{"compound": "Ti5MoCo4", "space_group": "P4/mmm", "system": "Zr substituting for Ti (site 2 of 3), 1 in 20", "method": "r2SCAN meta-GGA", "substitution energy [eV]": 0.45}